Ga2MgSe2STe (space group No. 1) was studied in LDA, where its E_form equals -0.72 eV per atom.
Within PET-OMat-S (machine-learned potential), Hf2P2TeSe (space group No. 44) is found to have an E_form of -0.90 eV per atom.
ordered Ba0.5Ca0.5As6 (space group No. 6) was studied in optB88-vdW, where its E_form equals -0.18 eV per atom.
AuNCO (space group No. 63) was studied in rev-vdW-DF2, where its E_form equals 0.35 eV per atom.
Within PBEsol, Ga3AlGeSb2Te (space group No. 8) is found to have an E_form of -0.13 eV per atom.
Within r²SCAN+SOC, La2C2N4ClF (space group No. 6) is found to have an E_form of -1.66 eV per atom.
Within GAM, intermetallic Ti4W (space group No. 87) is found to have an E_form of 0.11 eV per atom.
intermetallic ScPt2Sn (space group No. 194) was studied in LDA (remark: doubtful: it includes the strain energy of another functional's geometry), where its E_form equals -0.92 eV per atom.
Within optB88-vdW, intermetallic YNi4Ga (space group No. 65) (remark: doubtful: it includes the strain energy of another functional's geometry) is found to have an E_form of -0.52 eV per atom.
TiPt2Ge3 (space group Pm) was studied in HSE06, where its E_form equals -0.50 eV per atom.
Within r²SCAN, TaHfMo2P4 (tantalum hafnium molybdenum phosphide) (space group No. 38) is found to have an E_form of -0.90 eV per atom.
Within PBEsol, Mg5ZnS3Se3 (space group R3) is found to have an E_form of -1.20 eV per atom.
Within AM05, ZnAl2SnN4 (zinc aluminum tin nitride) (space group No. 82) (remark: doubtful: it includes the strain energy of another functional's geometry) is found to have an E_form of -0.65 eV per atom.
Within r²SCAN, NiGaSn (space group F-43m) is found to have an E_form of -0.24 eV per atom.
Within MACE-MPA-0+D3(BJ) (machine-learned potential), MgCdZn3O5 (magnesium cadmium zinc oxide) (space group No. 160) is found to have an E_form of -1.72 eV per atom.
Within rVV10, NbOBr2I (space group C2/m) is found to have an E_form of -1.60 eV per atom.
Mg2BeZnSe4 (magnesium beryllium zinc selenide) (space group No. 121) was studied in PBEsol, where its E_form equals -0.94 eV per atom.
In experiments on KO4Cl (Pnma), the formation enthalpy is -432.8 kJ/mol (298.15 K). Within PBEsol, KO4Cl (space group No. 121) is found to have an E_form of -0.76 eV per atom.
Pb6CdS7 (space group I4/mmm) was studied in HSE06, where its E_form equals -0.57 eV per atom.
ordered LiCl0.5Br0.5 (space group No. 122) was studied in LDA (remark: doubtful: it includes the strain energy of another functional's geometry), where its E_form equals -1.88 eV per atom.
Sr2Sc2O5 (strontium scandium oxide) (space group No. 12) was studied in r²SCAN, where its E_form equals -3.42 eV per atom.
Within r²SCAN, K2Li2ZrSe4 (potassium lithium zirconium selenide) (space group No. 12) is found to have an E_form of -1.54 eV per atom.
B8 beryllium telluride was studied in PBEsol, where its E_form equals 0.06 eV per atom.
Mg2La2Au2Si3Ge (space group C2) was studied in PBEsol, where its E_form equals -0.67 eV per atom.